r2SCAN+rVV10 predicts that PtO2(100) [Pnnm] deposited on Si(110) [Fd-3m], coincidence cell 2 has a work of separation (WoS) of 4.41 J m⁻², a d_min (film–substrate) of 1.63 Å and a dipole-induced potential shift at the interface of 1.88 eV. DFT (r2SCAN) gives a film of Be3Hf on a-Al2O3 (remark: a learned potential made the glass) a work function Φ of the detached electrode of 3.73 eV and a work of separation with slabs frozen at the interface geometry of 2.96 J m⁻². r2SCAN+rVV10 with HSE06 band edges gives Xe(100) [Fm-3m] on a SnO2(100) [P42/mnm] substrate a valence-band offset (Xe minus SnO2) of 1.11 eV and a conduction-band offset (Xe minus SnO2) of 5.22 eV. r2SCAN+rVV10 with HSE06 band edges predicts that SiC(110) [F-43m] covered by ScS(100) [Fm-3m] (remark: this method failed a lab check: a barrier's change between two metals on one substrate) has a Schottky barrier height for electrons of 1.13 eV and a Schottky barrier height for holes of 1.10 eV. r2SCAN+U predicts that La2ZnNiO6 (space group R-3, #148) has an in-plane strain ε at the optimal symmetry-retaining epitaxial match with sapphire(0001) of 10.2 %, an area of the smallest cell commensurate with sapphire(0001) at no more than 2% misfit of 190 Å², an epitaxial strain on Co(0001) (best simple symmetry-preserving lattice match) of 10.2 % and an ε_misfit (best simple match on α-Al₂O₃(0001)) of 10.2 %. r2SCAN+rVV10 gives Pt3Sn(111) in contact with SnO2(100) an interlayer distance at the interface of 1.98 Å. r2SCAN+rVV10 predicts that Al(111) [Fm-3m] deposited on PtF4(100) [Fdd2] has a d_min (film–substrate) of 1.76 Å and a dipole-induced potential shift at the interface of -5.86 eV. r2SCAN+rVV10 predicts that Pnma NiGe(101) on P-6m2 InSe(0001) has a d_min (film–substrate) of 2.38 Å and a dipole-induced potential shift at the interface of 0.179 eV. r2SCAN+rVV10 with HSE06 band edges gives Ga2Te5(100) [I4/m] on a CdS(10-10) [P63mc] substrate a valence-band offset (Ga2Te5 minus CdS) of 0.450 eV and a conduction-band offset (Ga2Te5 minus CdS) of -0.246 eV. HSE06 + SOC gives the MgZnO (Mg fraction 0.125)–ZnO heterointerface on a (0001) GaN substrate (remark: this method failed a lab check: barrier for holes) a valence-band offset (Mg0.125Zn0.875O minus ZnO) of -0.106 eV. HSE06 + SOC gives the SiGe (Ge fraction 0.625)–SiGe (Ge fraction 0.1875) heterointerface on a (001) Ge substrate a conduction-band offset (Si0.8125Ge0.1875 minus Si0.375Ge0.625) of -0.414 eV, a valence-band offset (Si0.375Ge0.625 minus Si0.8125Ge0.1875) of 0.208 eV, a theoretical band gap Eg of Si0.375Ge0.625 of 0.719 eV and a theoretical band gap Eg of Si0.8125Ge0.1875 of 0.513 eV. r2SCAN+rVV10 with HSE06 band edges predicts that CaMnO3(010) [Pnma] covered by ScS(100) [Fm-3m] (remark: this method failed a lab check: a barrier's change between two metals on one substrate) has a Schottky barrier height for electrons of -0.393 eV and a Schottky barrier height for holes of 2.30 eV. r2SCAN+rVV10 with HSE06 band edges gives Cmcm CaPtO3(010) on P42/mnm MgF2(100) a valence-band offset (CaPtO3 minus MgF2) of 5.70 eV and a conduction-band offset (CaPtO3 minus MgF2) of -0.826 eV. DFT (r2SCAN) predicts that LiPd4Cd8 (space group I4/mmm) has an incompressibility of 79 GPa. r2SCAN+rVV10 predicts that PaAs(100) [Fm-3m] deposited on BaO2(001) [I4/mmm] has a d_min (film–substrate) of 1.85 Å and a dipole-induced potential shift at the interface of -1.05 eV. r2SCAN+rVV10 predicts that Fm-3m Ag(100) on R-3m Ca2PI(10-14), fit 2 has a d_min (film–substrate) of 2.53 Å and a dipole-induced potential shift at the interface of 1.14 eV. DFT (r2SCAN) gives the Ga2AsP(001)–Ca interface an interfacial energy per unit area (γ_int) of -2.99 J m⁻². HSE06 + SOC gives the GeSn (Sn fraction 0.125)–SiGe (Ge fraction 0.40625) heterointerface on a (001) Ge0.9Sn0.1 substrate a conduction-band offset (Si0.59375Ge0.40625 minus Ge0.875Sn0.125) of -0.288 eV, a valence-band offset (Ge0.875Sn0.125 minus Si0.59375Ge0.40625) of 0.350 eV, a theoretical band gap Eg of Ge0.875Sn0.125 of 0.280 eV and a theoretical band gap Eg of Si0.59375Ge0.40625 of 0.342 eV. r2SCAN+rVV10 with HSE06 band edges predicts that InP(110) [F-43m] on a CaTe(100) [Fm-3m] substrate has a valence-band offset (InP minus CaTe) of -0.135 eV and a conduction-band offset (InP minus CaTe) of -0.777 eV. r2SCAN+rVV10 predicts that Cmcm NiB(010) on I4/mcm Fe2B(101) has a work of separation (WoS) of 3.21 J m⁻², a d_min (film–substrate) of 1.83 Å and a contact potential of 0.990 eV. r2SCAN+rVV10 with HSE06 band edges predicts that I4/mmm WSi2(001) on R-3m LaCuO2(01-12) (remark: this method failed a lab check: a barrier's change between two metals on one substrate) has a Schottky barrier height for electrons of 1.16 eV and a Schottky barrier height for holes of 2.66 eV. r2SCAN+rVV10 predicts that monolayer GeSe on Hf(0001) (remark: the sheet didn't stay whole) has an unrelaxed interfacial cleavage energy of 4.96 J m⁻², an equilibrium interlayer distance deq of 2.15 Å, a WF of the contact of 4.56 eV and a vacuum level (VL) shift due to the added sheet of 0.158 eV. r2SCAN+rVV10 with HSE06 band edges gives P63/mmc La(0001) on F-43m ZnS(110) (remark: this method failed a lab check: a barrier's change between two metals on one substrate) a Schottky barrier height for electrons of 1.17 eV and a Schottky barrier height for holes of 2.23 eV. r2SCAN+rVV10 with HSE06 band edges gives GaAsO4(0001) [P3121] covered by LaB6(111) [Pm-3m] (remark: this method failed a lab check: a barrier's change between two metals on one substrate) a Schottky barrier height for electrons of 0.361 eV and a Schottky barrier height for holes of 4.95 eV.